Simulation summary

| formula | space group | theory | avg. NN distance at the W site (14 neighbors) [Å] |
|---|---|---|---|
| W2Mo3 | C2/m | r2SCAN | 2.920 |